CH3C(O)CHC(CH2)O adsorbed on Al/Cu-terminated η2-CuAl(001) (axes b < c < a); rev-vdW-DF2; d(C_ads–Al_surf), shortest: 2.11 angstrom; d(O_ads–Al_surf), shortest: 1.80 angstrom; maximum C–C bond distance in the adsorbate: 1.50 angstrom; largest C-O bond length inside the adsorbate: 1.31 angstrom